First-principles data

- zincblende boron phosphide [F-43m], Ru interstitial defect: DD-RSH-CAM distance from the Ru atom to its nearest neighbour, B (charge +2) 1.97 Å, distance from the Ru atom to its nearest neighbour, B (charge +1) 1.97 Å, distance from the Ru atom to its nearest neighbour, B (charge 0) 2.08 Å, distance from the Ru atom to its nearest neighbour, B (charge -1) 2.09 Å